DFT results

Al35SiAs18P18 in Pm
functional: r2SCANh
formation energy per atom: -0.7 eV per atom

CuGaTeS in Cc, #9
functional: HSEsol
calculated smallest valence-to-conduction band separation at the same k-point: 1.71 eV
calculated E_gap with SO coupling: 1.63 eV
crystallographic density D_x: 5.49 g/cm³
signed distance to the hull of all other phases (positive above): 38 meV/atom

SrHfO₃ in Pnma, #62
functional: HSE06 with spin-orbit coupling where it matters, at 300 K
conduction-band DOS effective mass from HSE06: 0.77 m_0

Co₃Ga₂ in P4/mmm, #123
functional: r²SCAN
minimum site-exchange energy of two unlike atoms: 0.07 eV

Ag₂₄OS₇F₈(112̄3) surface in R3, #146
functional: r²SCAN
surface energy σ: 0.4 J/m²

Pd3P2S8 in P-3m1, (0001) surface
functional: r2SCAN+rVV10
surface energy σ: 0.2 J/m²

Hf₈Ge(CN₂)₁₅N₂ in P1, #1
functional: r2SCANh
calculated bandgap energy: 3.8 eV

SmInO3 in Pnma
functional: r2SCAN+rVV10
remark: 4f moments left out
magnetization M: 0.0 Bohr magnetons per atom

Cd₂SnSiAs₄ in I4̄, #82
functional: HSE06
calculated smallest valence-to-conduction band separation at the same k-point: 0.92 eV
calculated E_gap with SO coupling: 0.84 eV

La₂Cu₂Sn(111) surface in Cmmm, #65
functional: r²SCAN
surface energy σ: 0.9 J/m²

AcTe₃ in Cmcm, #63
functional: rev-vdW-DF2
average volume per atom: 34 Å3/atom

Th₅Sn₃ in P6₃/mcm, #193
functional: r2SCAN+rVV10
elongation of the Wulff shape: 1
flatness of the equilibrium crystal shape: 1.11
Wulff area fraction of the main facet family: 31 %
average surface energy of the equilibrium crystal shape: 1.406 J/m²
formation energy of a 5 nm nanoparticle: -0.235 eV per atom
Wulff shape sphericity Ψ: 0.98

AgZn₂GaSe₄ in I4̄2m, #121
functional: r²SCAN
magnetization M: 0.0 Bohr magnetons per atom

Ag₈Pd(BC₄N₄)₇(CN)₄ in P1, #1
functional: r²SCAN
crystallographic density D_x: 2.19 g/cm³
signed distance to the hull of all other phases (positive above): 602 meV/atom
E_coh: 5.49 eV per atom

Si₂₄PoSe₄₇ in P1, #1
functional: HSE06
calculated bandgap energy: 2.2 eV

Mg2SnGeP4 in I-4
functional: the study of doping limits (r2SCAN, against HSE06's band edges)
n-type Fermi-level limit below E_C: 0.40 eV
p-type doping limit relative to the valence band maximum: 0.65 eV

LaIn8Ga16Al7O48 in C2
functional: r2SCANh
average volume per atom: 11 Å3/atom

Sc₄Al₂O₉ in P2₁/c, #14
functional: r²SCAN
formation energy per atom: -3.6 eV per atom

CaMg₂F₆ in P3̄1m, #162
functional: r²SCAN
magnetization M: 0.0 Bohr magnetons per atom

CaMg₃ in Fm3̄m, #225
functional: r²SCAN
modulus of rigidity: 19 GPa
tensile modulus: 48 GPa

CaAl₂O₄ in P2₁/c, #14, Nᵢ defect
functional: r²SCAN
remark: with one O atom pushed out of its site
binding energy E_b of one inserted N atom: -4.12 eV
V(host + one N atom) − V(host): 7.8 Å^3

ThRu₂Si₂(001) surface in I4/mmm, #139, alternate slab termination
functional: r²SCAN
WF: 2.4 eV

Pd₂Cu₅Al in P4/mmm, #123
functional: r²SCAN
formation energy per atom: -0.3 eV per atom

AgMg₂AlS₄ in I4̄2m, #121
functional: HSE06
calculated bandgap energy: 3.6 eV

In4SbAs3 in P-43m, interstitial Na
functional: the study of a defect (r2SCAN+rVV10, against HSE06's band edges)
formation energy of the defect with the Fermi level at mid-gap, under growth conditions that favour it: 0.05 eV
midgap interstitial formation energy E_form relative to the elemental phase: -0.70 eV

Sc₅O₆ in C2/m, #12
functional: r2SCAN+rVV10
formation energy per atom: -3.5 eV per atom

Bi₂₅O₃₈ in P1, #1
functional: r²SCAN
remark: the magnetic order is undecided
maximum local magnetic moment: 0.26 Bohr magnetons
saturation magnetization: 0.01 T
E(lowest non-FM order) − E(FM): 0.0 meV per magnetic atom

Fe₇Ti₃O₁₅ in P1̄, #2
functional: r2SCAN+U
formation energy per atom: -2.2 eV per atom

InGa₃₂Al₁₅O₇₂ in P3, #143
functional: HSE06
calculated E_gap with SO coupling: 5.32 eV

Cu₂ZnSiTe₂Se₂ in C2, #5
functional: HSE06+D3
formation energy per atom: -0.4 eV per atom

LiTi2Ir3 in P-3m1, (11-20) surface
functional: r²SCAN
WF: 4.6 eV

Co₅Ga₃ in Cmmm, #65
functional: r²SCAN
minimum site-exchange energy of two unlike atoms: 0.09 eV